{"compound": "Zn2GaGeSiAs5", "space_group": "#20", "method": "r2SCAN+rVV10", "volume [Å³ per atom]": 21.9}